DFT results

Formula  Space group  System  Theory  Remark  Result
gas-phase reaction InCl2(iPr-amd) → InCl2 + iPr-amd  -  iPr-amd: N,N'-diisopropylacetamidinato  a collision-limit estimate on CCSD(T)//PBE0-D3(BJ)  not checked against measurements  upper-limit estimate of log10(k∞ / s⁻¹) at T = 200 °C -19.7; upper-limit estimate of log10(k∞ / s⁻¹) at T = 300 °C -12.6; upper-limit estimate of log10(k∞ / s⁻¹) at T = 400 °C -7.7
hydroxylated (0001) surface of α-Al2O3 at a bridging OH coverage of 15.3 nm⁻²  -  band of the O-H stretch of OH bonded to two Al (the lower in wavenumber of 2 such; 7 modes per cell), computational cell 1.4 nm² in area  GGA-PBEsol  not checked against measurements  IR intensity per cell with the field normal to the surface 47 km/mol
Ge  Fd-3m  recoiling Ge atom, bonded to 4 Ge, 144-atom cell at 0 K, kicked along [-1 -0.32 -0.49], 54° from pointing at a bonded neighbour, on a line that passes 0.6 Å from the Ge atom 4.7 Å ahead  r2SCAN molecular dynamics  -  maximum kinetic energy of any atom other than the PKA at a recoil energy of 6.91 eV 1.7 eV; maximum kinetic energy of any atom other than the PKA at a recoil energy of 8.29 eV 2.1 eV; maximum kinetic energy of any atom other than the PKA at a recoil energy of 9.95 eV 2.3 eV; maximum kinetic energy of any atom other than the PKA at a recoil energy of 11.9 eV 2.4 eV; maximum kinetic energy of any atom other than the PKA at a recoil energy of 13.1 eV 1.1 eV; maximum kinetic energy of any atom other than the PKA at a recoil energy of 14.3 eV 1.5 eV
pentamolybdenum trisilicide (Mo5Si3)  I4/mcm  carbon displaced off-center from the molybdenum lattice site, Wyckoff position 4b (Mo)  PBEsol + defect scattering theory  not checked against measurements  isotropic average of the dilute-limit defect resistivity per at.% 41.4 μΩ cm per at.%
single Re atom on freestanding 1H-MoS2 monolayer with one S vacancy in the top S layer  -  -  RPBE on r2SCAN+rVV10 geometries  the same calculation in r2SCAN+rVV10 missed its lab check; a second code binds it more weakly  ETS (through-sheet penetration, free atom = 0) -0.30 eV
Pca2_1 Hf0.5Zr0.5O2 (101) slab in vacuum (6 cation layers)  -  [001] polar axis, Hf and Zr on alternating atomic planes, adsorption of 3 H2O per face plus transfer of 1 H⁺ from the positive to the negative face in each 37 Å² cell  r2SCAN+rVV10  not checked against measurements  film-center polar displacement along the bulk polar direction divided by the bulk polar displacement 107 %; magnitude of the in-plane relative cation–anion displacement in the middle of the slab 0.216 Å; polar displacement Δz (cation minus anion) in the central layers of the slab, toward the positive surface 0.223 Å
H-saturated Si(100)-2×1 (two H per dimer, one on each Si)  -  reaction Si-H* + TaCl5 → Si-TaCl4* + HCl (ligand exchange on a hydrogen-ended surface), simulation box cross-sectional area: 1.18 nm2  r2SCAN+rVV10  its k-points omit Γ, so the gap may be too wide  highest occupied level of the slab relative to the vacuum level before the reaction -5.25 eV; vacuum-aligned lowest empty level of the slab before the surface reaction -3.56 eV; position of the slab's highest filled level on the vacuum scale following the reaction and release of any volatile product -5.29 eV
TS of the ligand exchange NbF5(g) + SiH2Cl2(g) → NbHF4(g) + SiHCl2F(g)  -  via the spin-singlet route  ωB97X-D3(BJ)  -  magnitude of the imaginary vibrational frequency 99 cm^-1; r(Nb–Si) for the extra bond linking the two reactants 3.01 Å; Nb–Si Mayer BO (additional inter-reactant bond) 0.19; total Hirshfeld charge of the reactant 1 fragment 0.05 e
clean, fully strained Si0.75Ge0.25(001)-2×1, lattice-matched in plane to Si (strain −1.0%)  -  reaction SiH4(g) → SiH3* + H* (dissociative adsorption) at the two atoms of one dimer (bare Si and bare Si), slab model with a 2.36 nm² lateral cell  RPBE//r2SCAN+rVV10  not checked against measurements; one random arrangement of the alloy  precursor-state adsorption energy before reaction (negative = bound) -0.01 eV; E(product) − E(separated reactants) -1.61 eV
clean Cu(111)  -  reaction [Cl]* + Hf(NMe2)4 → NMe2* + [Cl]Hf(NMe2)3 (Hf(NMe2)4 = tetrakis(dimethylamido)hafnium) at a full inhibitor layer of trichloro(propyl)silane (bound by Si(nPr)Cl3 → SiC3H7Cl2* + Cl*; 2.0 per nm²), 1.48 nm² of surface per supercell  r2SCAN+rVV10  not checked against measurements; from a constrained structure, not a true saddle  ΔE‡ relative to the separated reactants 0.24 eV; activation energy Ea referenced to the adsorbed state 0.98 eV
unsupported (111) nanosheet comprising 3 cationic layers of orthorhombic Pbcn-HfO2  -  indexing cell: 4.9 × 5.7 × 5.2 Å, adsorbates: none  r2SCAN+rVV10  not checked against measurements; it may have no barrier to the lower form; only metastable  effective coordination number in cation layer 1 from the surface, averaged over both faces 4.9; effective coordination number in cation layer 2 from the surface, averaged over both faces 5.9
hydrogenated amorphous silicon carbon nitride (SiCN:H) with 39 at.% H (model composition Si36N22C28H54)  -  reaction Si-N + HBr → Si-Br + H-N of one molecule with one Si-N bond, at one 1.77 Å bond picked for a low transition state, with the attacked Si bonded to 1 H, 1 N and 2 C, and the leaving N to 1 H and 2 Si at angles of 114° and 121° to the bond  rev-vdW-DF2 on r2SCAN+rVV10 geometries  not checked against measurements; the glass is a bond-switching model  relative energy ΔE of the reactant complex (free gas + empty glass = 0) -0.43 eV